DFT results

formula; case; method; remark; result
a shorted capacitor of polar (Pca21) HfO2 (001) between RhAl(110) electrodes; 8 cation planes thick, CsCl-type RhAl strained to fit the film, abrupt single-domain model, polarization counted from cubic fluorite; LDA on r2SCAN+rVV10 geometries; the same calculation in HSE06 missed its lab check; "electron SBH at the interface on the tail side of the polarization vector 1.68 eV; n-type Schottky barrier with polarisation pointing towards the interface 2.01 eV; hole barrier Φh at the interface with negative bound polarization charge 2.66 eV; hole barrier Φh at the interface with positive bound polarization charge 2.32 eV"
gas-phase dissociation Co(CO)(NO)(NCMe) → Co(CO)(NO) + MeCN; NCMe: acetonitrile; ωB97M-V//ωB97X-D3(BJ); "not checked against measurements; spin-contaminated"; bond strength (BDE, 0 K) 1.07 eV
clean 2-layer Ge/Si(001)-2×1; neutral Al atom on Si's site, surface supercell of 2.36 nm²; r2SCAN+rVV10; this method missed its lab check; "energy of the atom in the third layer between the dimer rows relative to the ninth layer -0.61 eV; E(layer 4, between dimer rows) − E(layer 9) -0.33 eV; energy change on moving the atom from the ninth to the fourth layer, beneath a dimer row -0.16 eV; segregation energy from layer 9 to layer 6, negative if favorable -0.09 eV"
the gas-phase ion-pair formation e⁻ + SiCl3(NMe2) → SiCl2(NMe2)⁺ + Cl⁻ + e⁻; -; CCSD(T)//ωB97X-D3(BJ); not checked against measurements; 0 K thermochemical limit for the reaction 7.81 eV